Crystal & Space group & System & Theory & Result \\
\hline
Ca1 Cu2 S4 Si1 & I-42m & Pd_Cu defect, 1 in 8 & r2SCAN & lattice constant a 5.990 Å; lattice constant c 8.693 Å; mean distance from the doped site to its 4 nearest neighbours 2.424 Å; change in volume per atom -0.315 % \\
Sc4BiAs2 & P21/m & Pb substituting for Bi, 1 in 4 & r2SCAN & lattice constant a 3.968 Å; lattice constant b 12.93 Å; lattice constant c 6.608 Å; mean distance from the doped site to its 6 nearest neighbours 3.017 Å; change in volume per atom -0.106 % \\
intermetallic CaMgPd & Pnma & - & r2SCAN & lattice constant a 7.308 Å; lattice constant b 4.322 Å; lattice constant c 8.486 Å; density 4.233 g/cm³; mean distance to the nearest neighbour 2.863 Å; shortest distance between two atoms 2.746 Å \\
intermetallic SrPdIn4 & P21/m & Ni_Pd defect, 1 in 4 & r2SCAN & lattice constant a 4.560 Å; lattice constant b 7.491 Å; lattice constant c 8.875 Å; mean distance from the doped site to its 7 nearest neighbours 2.689 Å; change in volume per atom -1.236 % \\